Simulation summary

When HfPtSe4 in P2/m (under 4 GPa pressure) is calculated with PBE+D3(BJ), the computed bandgap is 0.00 eV.

In the lab, MnAlGe (P4/nmm) shows a saturation moment per atom of 0.567 μB (Cu2Sb type, spontaneous moment). We ran PBEsol on Cu2Sb-type MnAlGe in P4/nmm and found that its magnetization M is 0.58 μB/atom.

When Ba2SrSeO6 in Fm-3m is calculated with r2SCAN (remark: doubtful), the hole eff. mass (directional harmonic avg.) is 2.013 m0.

When B2 CoGa in Pm-3m (-0.8% uniaxial strain along [111]) is calculated with r2SCAN, the density of states within about 0.2 eV of the Fermi energy is 0.514 states/eV per atom, the average Fermi velocity is 2.632 10⁵ m/s, the strain energy E_s is 0.170 meV atom⁻¹ and the stress along the uniaxial loading direction (positive for tension) is -2.586 GPa.

When TiVSn2S8 in C2/m is calculated with LDA, the density of states within about 0.4 eV of the Fermi energy is 0.427 states/eV per atom, the spin polarisation in the vicinity of the Fermi level is 30.00 % and the largest local magnetic moment (spin contribution) is 0.801 μB.

Experiment gives unstrained AgGaS2 (chalcopyrite, I-42d) a band gap of 2.7 eV (298 K). When chalcopyrite AgGaS2 in I-42d (ε_biax = -2% in the (001) plane) is calculated with MS2, the computed bandgap is 1.22 eV.

We ran LDA on SnPb9Si6 in P3m1 (remark: doubtful: it includes the strain energy of another functional's geometry) and found that its formation energy is 0.44 eV atom⁻¹.

When CsMn4O8 in I4/m is calculated with r2SCAN, the magnetization M is 1.00 μB/atom.

We ran PBE on ordered AlP0.5As0.5 in R3m (ε_biax = -1.5% in the (0001) plane) and found that its volume is 21.7 Å³/atom.

When Li6S2HI in C2 is calculated with PBEsol, the unit-cell edge length a is 6.664 Å, the b-axis lattice constant is 6.034 Å, the c is 9.033 Å, the mass per unit volume is 2.150 g/cm3, the nearest-neighbor distance averaged over all atoms is 2.205 Å and the β angle of the conventional unit cell is 96.30 deg.

When NiCu3 in R-3m is calculated with LDA, the density of states within about 0.2 eV of the Fermi energy is 0.533 states/eV per atom and the average Fermi velocity is 5.314 10⁵ m/s.

We ran PBEsol on In7N4P3 in R3m and found that its mass per unit volume is 5.845 g/cm3, its nearest-neighbor distance averaged over all atoms is 2.272 Å, its unit-cell edge length a is 3.769 Å, its c is 65.98 Å and its average In-site bond length (first coordination sphere) is 2.310 Å.